{"formula": "monoclinic GaInO4Zn", "sg": "P2/m", "case": "point defect V_{Ga}, Ga and Zn ordered in rows, charge -2, spin 1/2, about Cs symmetry, nucleus: Ga with 5 O at 1.81 to 2.15 Å, 2.15 Å from the atom with the most spin", "xc": "PBEsol on HSE06 geometries", "remark": "this charge is never the stable one; a lower, rearranged state exists; the state is in doubt", "e²qQ/h for ⁶⁹Ga [MHz]": -15.9, "integrated spin magnetization in the atom's Voronoi volume [electrons]": -0.005}
{"formula": "hexagonal GaN", "case": "As_{N}–V_{N}, charge 0, spin 1/2, about Cs symmetry, nucleus: Ga with 4 N at 1.94 to 1.96 Å, 5.56 Å from the atom with the most spin, mean of 2 alike", "xc": "r²SCAN on HSE06 geometries", "e²qQ/h for ⁶⁹Ga [MHz]": 6.08, "integrated spin magnetization in the atom's Voronoi volume [electrons]": 0.005}
{"formula": "beta-Ga2O3", "sg": "C2/m", "case": "O_{i}–O_{i}, charge -1, spin 1/2, about Ci symmetry, nucleus: Ga with 6 O at 1.92 to 2.08 Å, 4.4 Å from the atom with the most spin, mean of 2 alike", "xc": "DD-PBE0 on HSE06 geometries", "remark": "this charge is never the stable one", "e²qQ/h for ⁶⁹Ga [MHz]": 10.9, "integrated spin magnetization in the atom's Voronoi volume [electrons]": 0.001}